{"compound": "normal C-C bond near the interface between SiO2 and the polar faces of 4H-SiC (model 4)", "system": "1.1 Å into the 4H-SiC from interface 1, the Si face, (0001), of 4H-SiC against SiO2", "method": "HISS", "remark": "one site in one model; the defect moves or rebonds away from this site; the same calculation in HSE06 missed its lab check", "transition level above valence band of 4H-SiC (+2/0) [eV]": 0.29}